Calculated properties

Compound & Space group & Theory & Atomic volume [Å³ per atom] \\
\hline
ordered Cs$_{0.5}$K$_{1.5}$H$_{2}$SSe & P1 & GGA-PBEsol & 26 \\